With CHGNet 0.3.0 (machine-learned potential), we obtain for InGa$_3$PAs$_3$ (space group #160) (+1% uniaxial strain along [1-100]) an E$_{strained}$ − E$_{unstrained}$ of 0.223 meV per atom and a uniaxial stress (tension positive) of 0.304 GPa.
With r²SCAN, we obtain for SrInClBr$_2$ (space group #11) (+2.4% biaxial strain in the (001) plane) an E$_{strained}$ − E$_{unstrained}$ of 2.969 meV per atom and an average in-plane stress (tensile positive) of 0.557 GPa.
With GFN1-xTB (tight binding), we obtain for Ge$_3$Si$_7$ (space group #160) (-0.75% biaxial strain in the (0001) plane) an E$_{strained}$ − E$_{unstrained}$ of 1.369 meV per atom and an average in-plane stress (tensile positive) of -1.303 GPa.
Calculations on MgCdSSe (space group R3m) (-1.5% biaxial strain in the (0001) plane) with PBEsol yield an E$_{strained}$ − E$_{unstrained}$ of 3.537 meV per atom and an average in-plane stress (tensile positive) of -1.408 GPa.
With r²SCAN, we obtain for SiO$_2$ (space group #72) (-3.6% biaxial strain in the (010) plane) an E$_{strained}$ − E$_{unstrained}$ of 10.72 meV per atom and an average in-plane stress (tensile positive) of -3.904 GPa.
With PET-OMAD-S (machine-learned potential), we obtain for the aluminum antimonide AlSb (space group #216) (-1.5% biaxial strain in the (110) plane) an E$_{strained}$ − E$_{unstrained}$ of 4.301 meV per atom and an average in-plane stress (tensile positive) of -1.594 GPa.
Calculations on WZ AlAs (+2.4% uniaxial strain along [0001]) with PET-MAD-S 1.6 (machine-learned potential) yield an E$_{strained}$ − E$_{unstrained}$ of 5.364 meV per atom and a uniaxial stress (tension positive) of 3.160 GPa.
With SevenNet-0 (machine-learned potential), we obtain for the tin germanide SnGe (space group #164) (+1.6% biaxial strain in the (0001) plane, other dimensions held) an E$_{strained}$ − E$_{unstrained}$ of 3.775 meV per atom and an average in-plane stress (tensile positive) of 1.240 GPa.
With r²SCAN, we obtain for the sodium thallium indium bromide Na$_2$TlInBr$_4$ (space group #10) (+3% uniaxial strain along [100]) an E$_{strained}$ − E$_{unstrained}$ of 1.407 meV per atom and a uniaxial stress (tension positive) of 0.485 GPa.
With GFN1-xTB (tight binding), we obtain for In2Al2NP3 (space group Pmm2) (+1.5% uniaxial strain along [010]) an E$_{strained}$ − E$_{unstrained}$ of 1.223 meV per atom and a uniaxial stress (tension positive) of 1.250 GPa.
Calculations on CdSe (space group R3m) (-3% uniaxial strain along [1-100], other dimensions held) with r²SCAN yield an E$_{strained}$ − E$_{unstrained}$ of 5.945 meV per atom and a uniaxial stress (tension positive) of -2.218 GPa.
With PBEsol, we obtain for HfThCl8 (space group I-4m2) (+1% biaxial strain in the (110) plane) an E$_{strained}$ − E$_{unstrained}$ of 0.790 meV per atom and an average in-plane stress (tensile positive) of 0.510 GPa.
With PBEsol, we obtain for ScSnIO$_6$ (space group #149) (+2.4% biaxial strain in the (0001) plane) an E$_{strained}$ − E$_{unstrained}$ of 11.61 meV per atom and an average in-plane stress (tensile positive) of 5.477 GPa.
Calculations on In2Al2PAs3 (space group R3m) (+2.25% shear strain between [1-100] and [11-20]) with PBEsol yield an E$_{strained}$ − E$_{unstrained}$ of 1.449 meV per atom and a shearing stress (τ) of 0.834 GPa.
Calculations on Na3Ag3Sb2 (space group R-3m) (+1% uniaxial strain along [0001]) with LDA yield an E$_{strained}$ − E$_{unstrained}$ of 0.297 meV per atom and a uniaxial stress (tension positive) of 0.455 GPa.
Calculations on the scandium aluminum nitride ScAl$_3$N$_4$ (space group #160) (+1.5% biaxial strain in the (0001) plane) with r2SCAN+D3(BJ)-ATM yield an E$_{strained}$ − E$_{unstrained}$ of 6.628 meV per atom and an average in-plane stress (tensile positive) of 6.104 GPa.